GLLB-SC run on CdBe₃SSe₃ (space group R3m, no. 160) finished: calculated smallest direct gap = 4.186 eV
SevenNet-l3i5 (machine-learned potential) run on TaW₂ (space group Fmmm, no. 69), -1% uniaxial strain along [100] finished: volume = 16.7 Å³/atom